Calculated properties

With r2SCAN, we obtain for platinum incorporated on the lithium sublattice (Pt(Li)) (site 3 of 3) in β-lithium orthotantalate (C2/c) (1 in every 12 substituted) a net μ_spin per cell of 1 μB and a highest spin magnetic moment among all atomic sites of 0.631 μB.
Calculations on Nb substituting for In in wurtzite InP (P63mc) (1 in 18) with SOGGA (remark: doubtful: the moment doesn't fit the electron count, so bands are partly filled on this k-mesh) yield a net μ_spin per cell of 1.87 μB and a highest spin magnetic moment among all atomic sites of 1.058 μB.
Calculations on the neutral zinc vacancy (V(Zn)) (site 1 of 2) in ordered Mg0.25Zn0.75O (Cmcm) (32-atom supercell) with r2SCAN+D4 yield a net μ_spin per cell of 2 μB and a highest spin magnetic moment among all atomic sites of 0.351 μB.
Calculations on antimony incorporated on the lead sublattice (Sb(Pb)) in PbBrI (Pnma) (1 in every 8 substituted) with PBEsol+SOC yield a net μ_spin per cell of 0.981 μB, a highest spin magnetic moment among all atomic sites of 0.311 μB and a magnitude of the largest atomic orbital magnetic moment of 0.053 μB.
With r2SCAN+rVV10, we obtain for Ti substituting for Ag in AgBC4N4 (P-43m) (1 in 4) a net μ_spin per cell of 3 μB and a highest spin magnetic moment among all atomic sites of 1.226 μB.
Calculations on the neutral calcium vacancy (V(Ca)) (site 2 of 2) in Ca4MgS5 (calcium magnesium sulfide) (Immm) (30-atom supercell) with optB88-vdW (remark: doubtful) yield a net μ_spin per cell of 0.452 μB and a highest spin magnetic moment among all atomic sites of 0.102 μB.
Calculations on the neutral aluminum vacancy (V(Al)) (site 1 of 3) in ordered Ga0.625Al0.375P0.25As0.75 (Pm) (32-atom supercell) with r2SCAN+D3(BJ) (remark: doubtful: the moment doesn't fit the electron count, so bands are partly filled on this k-mesh) yield a net μ_spin per cell of 0.667 μB and a highest spin magnetic moment among all atomic sites of 0.328 μB.
Calculations on tin incorporated on the phosphorus sublattice (Sn(P)) (site 2 of 2) in CsSiP2O7F (P2_1) (1 in every 8 substituted) with r2SCAN yield a net μ_spin per cell of 1 μB and a highest spin magnetic moment among all atomic sites of 0.760 μB.
With rMS-RPBEl, we obtain for a neutral Al vacancy (site 2 of 3) in Al3B2N5 (R3m) (40-atom cell) a net μ_spin per cell of 3 μB and a highest spin magnetic moment among all atomic sites of 0.594 μB.
With DSH, we obtain for rhenium incorporated on the mercury sublattice (Re(Hg)) in cinnabar-type mercury selenide (P3_221) (1 in every 12 substituted) a net μ_spin per cell of 1 μB and a highest spin magnetic moment among all atomic sites of 1.140 μB.
Calculations on rhodium incorporated on the cobalt sublattice (Rh(Co)) (site 2 of 2) in intermetallic Co2NiCuAl4 (P4mm) (1 in every 8 substituted) with PBEsol (remark: doubtful) yield a net μ_spin per cell of 0.119 μB and a highest spin magnetic moment among all atomic sites of 0.198 μB.
With PBEsol, we obtain for the neutral arsenic vacancy (V(As)) in Cs2AsTe3 (P2_1/c) (24-atom supercell) a net μ_spin per cell of 1 μB and a highest spin magnetic moment among all atomic sites of 0.155 μB.
Calculations on a neutral platinum-on-iron antisite defect (Pt(Fe)) (site 2 of 3) in intermetallic Fe3PtAl4 (P4/mmm) (32-atom supercell) with PBEsol (remark: doubtful) yield a net μ_spin per cell of 2.343 μB.
With PBEsol, we obtain for a neutral cobalt-on-iridium antisite defect (Co(Ir)) in intermetallic IrCo3Al4 (P4/mmm) (32-atom supercell) a net μ_spin per cell of 0.010 μB and a highest spin magnetic moment among all atomic sites of 0.004 μB.
Calculations on tin incorporated on the yttrium sublattice (Sn(Y)) in delafossite YCuO2 (R-3m) (1 in every 7 substituted) with r2SCAN+SOC yield a net μ_spin per cell of 1 μB, a highest spin magnetic moment among all atomic sites of 0.305 μB and a magnitude of the largest atomic orbital magnetic moment of 0.000 μB.
With LDA, we obtain for a neutral K interstitial in K5PdO2Br (P4/mmm) (36-atom cell) (remark: doubtful) a net μ_spin per cell of 0.230 μB and a highest spin magnetic moment among all atomic sites of 0.017 μB.
Calculations on antimony incorporated on the zinc sublattice (Sb(Zn)) in ordered Mg0.5Zn0.5S (P-4m2) (1 in every 8 substituted) with LMBJ yield a net μ_spin per cell of 1 μB and a highest spin magnetic moment among all atomic sites of 0.286 μB.
With r2SCAN+D3(BJ), we obtain for lead incorporated on the bismuth sublattice (Pb(Bi)) in BiTeO3I (P2_1/c) (1 in every 4 substituted) a net μ_spin per cell of 1 μB and a highest spin magnetic moment among all atomic sites of 0.290 μB.
With HSEsol, we obtain for the neutral oxygen vacancy (V(O)) in Sr3LaFe4O12 (strontium lanthanum iron oxide) (Im-3m) (40-atom supercell) (remark: doubtful) a net μ_spin per cell of 36 μB.
Calculations on a neutral Rb interstitial in Rb2PdH6 (Fm-3m) (36-atom cell) with r2SCAN (remark: doubtful) yield a net μ_spin per cell of 0.093 μB and a highest spin magnetic moment among all atomic sites of 0.010 μB.
Calculations on the neutral sodium vacancy (V(Na)) (next to 3 S and 3 Se) in ordered NaNbSe1.5S0.5 (P3m1) (32-atom supercell) with r2SCAN+rVV10 (remark: doubtful) yield a net μ_spin per cell of 0.500 μB and a highest spin magnetic moment among all atomic sites of 0.056 μB.
Calculations on sulfur incorporated on the chlorine sublattice (S(Cl)) in K2MgCl2I2 (I4/mmm) (1 in every 10 substituted) with PBEsol yield a net μ_spin per cell of 1 μB and a highest spin magnetic moment among all atomic sites of 0.482 μB.
Calculations on phosphorus incorporated on the oxygen sublattice (P(O)) in Fr4OCl2 (I4/mmm) (1 in every 5 substituted) with BEEF-vdW (remark: doubtful: the moment doesn't fit the electron count, so bands are partly filled on this k-mesh) yield a net μ_spin per cell of 1.247 μB and a highest spin magnetic moment among all atomic sites of 0.358 μB.
With HSE06, we obtain for the neutral oxygen vacancy (V(O)) (next to 2 Nb and 1 Ti) in ordered Hf0.5Ti0.5NbO4 (C2) (36-atom supercell) (remark: doubtful) a net μ_spin per cell of 2 μB.
With r2SCAN+D4, we obtain for sulfur incorporated on the chlorine sublattice (S(Cl)) in double perovskite cesium sodium bismuth chloride (1 in every 18 substituted) a net μ_spin per cell of 1 μB and a highest spin magnetic moment among all atomic sites of 0.739 μB.
With r2SCAN+D3(BJ), we obtain for arsenic incorporated on the selenium sublattice (As(Se)) (next to 1 Cu and 1 Nb) in KCu2NbSe4 (potassium copper niobium selenide) (Pm) (1 in every 16 substituted) a net μ_spin per cell of 1 μB and a highest spin magnetic moment among all atomic sites of 0.268 μB.
With HISS, we obtain for zinc incorporated on the indium sublattice (Zn(In)) (site 6 of 7) in In7P5Sb2 (Cm) (1 in every 21 substituted) (remark: doubtful) a net μ_spin per cell of 0.000 μB and a highest spin magnetic moment among all atomic sites of 0.053 μB.
Calculations on a neutral manganese-on-germanium antisite defect (Mn(Ge)) in TiMnCoGe (titanium manganese cobalt germanide) (F-43m) (32-atom supercell) with r2SCAN (remark: doubtful) yield a net μ_spin per cell of 3.001 μB and a highest spin magnetic moment among all atomic sites of 3.117 μB.
With PBEsol, we obtain for Au substituting for Si (site 3 of 3) in 6H-SiC (P63mc) (1 in 24) (remark: doubtful: the moment doesn't fit the electron count, so bands are partly filled on this k-mesh) a net μ_spin per cell of 0.846 μB and a highest spin magnetic moment among all atomic sites of 0.136 μB.
With r2SCAN, we obtain for antimony incorporated on the silicon sublattice (Sb(Si)) in LiGaSi2O6 (C2/c) (1 in every 8 substituted) a net μ_spin per cell of 1 μB and a highest spin magnetic moment among all atomic sites of 0.239 μB.
With r2SCAN, we obtain for manganese incorporated on the lead sublattice (Mn(Pb)) (3-fold site) in tetragonal red lead (1 in every 12 substituted) (remark: doubtful: the moment doesn't fit the electron count, so bands are partly filled on this k-mesh) a net μ_spin per cell of 3.326 μB and a highest spin magnetic moment among all atomic sites of 3.213 μB.
Calculations on a neutral rubidium interstitial (Rb(i)) in Rb2LiVO4 (rubidium lithium vanadium oxide) (Cmc2_1) (32-atom supercell) with r2SCAN yield a net μ_spin per cell of 1 μB and a highest spin magnetic moment among all atomic sites of 0.678 μB.